DFT results

When Ga3N2P (#157) is calculated with GGA-PBEsol, the atomic volume is 14.0 Å³ per atom.

When NbMoRh2Pt2Zn2 (C222) is calculated with r²SCAN, the density of states within about 0.2 eV of the Fermi energy is 0.589 states/eV per atom.